First-principles data

When a single As-for-Pt substitution 4.0 Å under the terminating Si plane of PtSi(011) (unit cell with b < a < c) is calculated with r2SCAN+rVV10 on rescaled rev-vdW-DF2 geometries (remark: the same calculation in rev-vdW-DF2 missed its lab check on pure metals), the formation energy of substitutional As at the Pt site relative to AsH3(g) − 3/2 H2(g) and Pt(s) is 2.87 eV.